Computed values

InAuSe₂, two-dimensional crystal by HSE06 (remark: doubtful) => electron work function 4.24 eV
K3SbAs2Cl2 (Fmm2), at 3 GPa by MACE-MPA-0 (machine-learned potential) => mean atomic volume 27.9 Å³ per atom
Pb₇S₄Se₃ (R3̄m, no. 166), R3̄m-ordered, unlike-pair fraction 14% by PBE => relative energy taking the R3̄m atomic ordering with 29% unlike-species pairs as zero 0.151 meV atom⁻¹
W₂TeO₉ (Cmmm, no. 65), -2.4% [001] uniaxial strain by PBEsol => d_max from O to its first coordination shell 1.914 Å, strain averaged over the two transverse directions 0.134 %